crystal & system & functional & remark & binding energy of occupied level 37 counted down from the HOMO, degenerate levels counted once [eV] & binding energy of occupied level 38 counted down from the HOMO, degenerate levels counted once [eV] & binding energy of occupied level 39 counted down from the HOMO, degenerate levels counted once [eV] & binding energy of occupied level 40 counted down from the HOMO, degenerate levels counted once [eV] & binding energy of occupied level 41 counted down from the HOMO, degenerate levels counted once [eV] & binding energy of occupied level 42 counted down from the HOMO, degenerate levels counted once [eV] \\
\hline
gaseous CoCl2(tmeda) & name: dichloro(tetramethylethylenediamine)cobalt & G0W0@ωB97X-D3(BJ)//ωB97X-D3(BJ) & not checked against measurements & 20.1 & 21.2 & 22.6 & 22.6 & 22.7 & 22.8 \\